crystal; system; method; remark; result
nickel cluster (n = 5) on a bare TaN(100) substrate in the distorted cubic phase; lowest-energy structure lying parallel to the surface; GGA-PBEsol; "a soft, vacancy-free slab, unlike the real crystal; the flat form isn't level"; "shortest Ni-Ni distance within the cluster 2.29 Å; shortest distance to a surface N atom 1.83 Å; net Bader charge on the cluster -0.66 e; net Hirshfeld spin moment on the cluster 0.0 μB; adhesion energy against the free cluster frozen in this shape (positive if bound) 11.00 eV"
Ni_6 cluster on α-cristobalite SiO₂(101) with 4.9 single silanols per nm²; most stable 3D or vertical isomer; r2SCAN+rVV10; may include a change of the surface itself; "shortest Ni-Ni distance within the cluster 2.26 Å; shortest distance to a surface O atom 2.01 Å; net Bader charge on the cluster 0.12 e; net Hirshfeld spin moment on the cluster 6.0 μB; adhesion energy against the free cluster frozen in this shape (positive if bound) 2.15 eV"
5-atom nickel cluster on the (111) surface of rhodium; most stable 3D or vertical isomer; GGA-PBEsol; -; "shortest Ni-Ni distance within the cluster 2.30 Å; shortest distance to a surface Rh atom 2.37 Å; net Bader charge on the cluster 0.48 e; net Hirshfeld spin moment on the cluster 3.6 μB; adhesion energy against the free cluster frozen in this shape (positive if bound) 10.18 eV"
graphene with an adsorbed Ni_5 cluster; lowest-energy structure lying parallel to the surface; r2SCAN+rVV10; -; "shortest Ni-Ni distance within the cluster 2.25 Å; shortest distance to a surface C atom 1.94 Å; net Bader charge on the cluster 0.94 e; net Hirshfeld spin moment on the cluster 0.1 μB; adhesion energy against the free cluster frozen in this shape (positive if bound) 1.57 eV"
a 2-atom Ni cluster on Cu(100); lowest flat-lying form; r2SCAN+rVV10; -; "shortest Ni-Ni distance within the cluster 2.32 Å; shortest distance to a surface Cu atom 2.35 Å; net Bader charge on the cluster -0.09 e; net Hirshfeld spin moment on the cluster 1.4 μB; adhesion energy against the free cluster frozen in this shape (positive if bound) 5.53 eV"
a 6-atom Ni cluster on W(110); lowest heaped or upright form; r2SCAN+rVV10; -; "shortest Ni-Ni distance within the cluster 2.27 Å; shortest distance to a surface W atom 2.35 Å; net Bader charge on the cluster -1.67 e; net Hirshfeld spin moment on the cluster 1.0 μB; adhesion energy against the free cluster frozen in this shape (positive if bound) 16.57 eV"
Ni_3/α-Al₂O₃(0001) (clean surface); most stable 3D or vertical isomer; r2SCAN+rVV10; the heaped form may be barely stable, or a saddle; "shortest Ni-Ni distance within the cluster 2.19 Å; shortest distance to a surface O atom 1.95 Å; net Bader charge on the cluster 0.00 e; net Hirshfeld spin moment on the cluster 2.3 μB; adhesion energy against the free cluster frozen in this shape (positive if bound) 3.37 eV"
a 4-atom Ni cluster on monolayer MoSe2; lowest heaped or upright form; r2SCAN+rVV10; -; "shortest Ni-Ni distance within the cluster 2.33 Å; shortest distance to a surface Se atom 2.22 Å; net Bader charge on the cluster 0.58 e; net Hirshfeld spin moment on the cluster 0.5 μB; adhesion energy against the free cluster frozen in this shape (positive if bound) 5.72 eV"
4-atom nickel cluster on the (111) surface of aluminum; most stable 3D or vertical isomer; r2SCAN+rVV10; -; "shortest Ni-Ni distance within the cluster 2.30 Å; shortest distance to a surface Al atom 2.26 Å; net Hirshfeld spin moment on the cluster 1.4 μB; adhesion energy against the free cluster frozen in this shape (positive if bound) 8.78 eV"
3-atom Ni cluster on a free-standing MoS₂ monolayer with 1/16 of the top-layer S atoms removed; lowest-energy structure lying parallel to the surface; r2SCAN+rVV10; -; "shortest Ni-Ni distance within the cluster 2.35 Å; shortest distance to a surface S atom 2.17 Å; net Bader charge on the cluster 0.27 e; net Hirshfeld spin moment on the cluster 0.0 μB; adhesion energy against the free cluster frozen in this shape (positive if bound) 7.19 eV"
adsorbed nickel cluster of 6 atoms on clean monoclinic HfO₂(1̄11); lowest-energy structure lying parallel to the surface; r2SCAN+rVV10; the flat form isn't level; "shortest Ni-Ni distance within the cluster 2.29 Å; shortest distance to a surface O atom 1.90 Å; net Bader charge on the cluster 0.34 e; net Hirshfeld spin moment on the cluster 5.9 μB; adhesion energy against the free cluster frozen in this shape (positive if bound) 7.26 eV"
supported Ni_2 cluster on bare MgO(100); lowest-energy structure lying parallel to the surface; r2SCAN+rVV10; -; "shortest Ni-Ni distance within the cluster 2.23 Å; shortest distance to a surface O atom 1.90 Å; net Bader charge on the cluster -0.26 e; net Hirshfeld spin moment on the cluster 2.0 μB; adhesion energy against the free cluster frozen in this shape (positive if bound) 2.68 eV"
Ni_3 on TiN(111) whose next N layer is fully replaced by NH; most stable 3D or vertical isomer; r2SCAN+rVV10; an idealized termination; "shortest Ni-Ni distance within the cluster 2.34 Å; shortest distance to a surface N atom 1.90 Å; net Bader charge on the cluster 0.66 e; net Hirshfeld spin moment on the cluster 2.7 μB; adhesion energy against the free cluster frozen in this shape (positive if bound) 4.34 eV"
supported Ni_4 cluster on bare GaN(101̄0); most stable 3D or vertical isomer; r2SCAN+rVV10; -; "shortest Ni-Ni distance within the cluster 2.24 Å; shortest distance to a surface N atom 1.90 Å; net Bader charge on the cluster 0.41 e; net Hirshfeld spin moment on the cluster 2.1 μB; adhesion energy against the free cluster frozen in this shape (positive if bound) 5.93 eV"